Within PBEsol on r2SCAN geometries, Sb on Ni's site in Ni2Al3 in P-3m1 (remark: not checked against measurements; may not be converged with the cell's size) is found to have a solution energy of Sb relative to bulk Sb and bulk Ni of 3.40 eV.